| Compound | Case | Functional | Remark | Domain-wall step barrier through the defect, easier direction [eV] | Energy barrier for the domain wall to step through the defect in the harder direction [eV] | Overall migration barrier of the domain wall past the defect in the easier direction [eV] | Highest overall energy barrier for domain-wall motion past the defect in the harder direction [eV] |
|---|---|---|---|---|---|---|---|
| proton attached to N at the 180° (10-10) domain boundary in wurtzite-type AlN | zigzag IDB* wall, defect charge q = +1, A_wall = 185 Å² per defect, flat-wall switching path | LDA on r2SCAN+rVV10 geometries | not checked against measurements; the path didn't fully converge; uncorrected for its images' field, which can attract the wall | 4.796 | 5.496 | 6.366 | 6.441 |